First-principles data

| crystal | symmetry | functional | volume per atom [A^3/atom] |
|---|---|---|---|
| SnZnSbP | Cc, No. 9 | r²SCAN+rVV10 | 26.3 |
| Sc4BiTe3 | P-6m2, No. 187 | r²SCAN+rVV10 | 25.9 |
| MgCdO2 | P3m1 | r2SCAN | 14.0 |
| MnCeNa2O4 | P2/m, No. 10 | r²SCAN+U | 13.2 |
| Cu2ThSi2 | I4/mmm, No. 139 | r2SCAN | 16.5 |
| SnAg5Mg2 | P4/mmm, No. 123 | r2SCAN | 18.4 |
| Ga3CuAs2Te2 | P-4m2, No. 115 | r2SCAN | 25.0 |
| Sn4Cu9Ba | I4/mcm, No. 140 | r2SCAN | 16.8 |